crystal	space group	experimental value	theory	result
intermetallic Ga3Al7	C2/m	-	DFT-r2SCAN	reflectivity (450 nm) 92 %; reflectivity (550 nm) 91 %; reflectivity (633 nm) 90 %; reflectivity (650 nm) 90 %
intermetallic YRuSn3	I4mm	-	DFT-r2SCAN	imaginary part of the interband dielectric function at 3 eV 14; imaginary part of the interband dielectric function at 5 eV 10
Hf2CoIrSb2 (hafnium cobalt iridium antimonide)	Pm	-	r2SCAN+SOC	electronic band gap at the r2SCAN+SOC level 0.96 eV
intermetallic Mg3Au4Zn2	C2/m	-	DFT-r2SCAN	reflectivity (450 nm) 71 %; reflectivity (550 nm) 78 %; reflectivity (633 nm) 79 %; reflectivity (650 nm) 79 %
RbMnIBr2	P21/m	-	r2SCAN+U+rVV10 shifted to the HSE06 gap	lowest photon energy with direct absorption coefficient α_dir ≥ 1 μm⁻¹ 4.68 eV; theoretical onset–gap separation (E_onset − E_gap) 0.09 eV; lowest photon energy with direct absorption coefficient α_dir ≥ 10 μm⁻¹ 4.91 eV; direct-transition absorption coefficient α(589 nm) 0.00 per μm; η_max of an ideal 0.5 μm thick solar cell (direct transitions only) 0.0 %
Y4RuGe8 (yttrium ruthenium germanide)	Pmm2	-	DFT-r2SCAN	ruthenium electric field gradient (V_zz) 3.66 ×10²¹ V/m²; Ru quadrupolar asymmetry parameter η_Q 0.18; Ru quadrupolar coupling constant C_Q (absolute value) 40.7 MHz; highest pure quadrupole resonance frequency of ruthenium 12.1 MHz
CsNa4Cu3F12 (cesium sodium copper fluoride)	Im-3	-	DFT-r2SCAN	Cu quadrupolar asymmetry parameter η_Q 0.02; Cu quadrupolar coupling constant C_Q (absolute value) 81.3 MHz; highest pure quadrupole resonance frequency of copper 40.6 MHz; fluorine electric field gradient (V_zz) 12.7 ×10²¹ V/m²; F quadrupolar asymmetry parameter η_Q 0.22
Ga2Sn2S5	Pna21	Ga2Sn2S5 (orthorhombic): band gap = 2.02 eV	DFT-HSE06	theoretical direct gap E_g^dir 2.40 eV; theoretical SOC-corrected band gap 2.27 eV; theoretical direct gap E_g,dir with spin-orbit coupling included 2.36 eV
K3LiHf2S6	C2/m	-	DFT-r2SCAN	energy separation between the two highest valence bands 0.00 eV
manganic fluoride	Pbam	-	r2SCAN+U	spontaneous magnetization 0.83 T
C16H18O2	P2_1/c	-	r2SCAN+rVV10	oxygen electric field gradient (V_zz) 17.3 ×10²¹ V/m²; O quadrupolar asymmetry parameter η_Q 0.69; O quadrupolar coupling constant C_Q (absolute value) 10.7 MHz; highest pure quadrupole resonance frequency of oxygen 2.98 MHz
NiPt6Ge (nickel platinum germanide)	Fmmm	-	DFT-r2SCAN	4p-projected electron count per Ge site in the occupied bands 2.8; DOS-weighted average of E − E_F over occupied Ge 4p states -5.37 eV